Computed values

| Formula | Case | Method | Longest Al-O bond length in the adsorbate [Å] | Longest C-O bond length in the adsorbate [Å] |
|---|---|---|---|---|
| surface species Al(C₂H₅)₂(pentane-2,4-dionato) on aluminum/scandium-terminated Al₃Sc(111) | acac: acetylacetonate | rev-vdW-DF2 | 1.88 | 1.45 |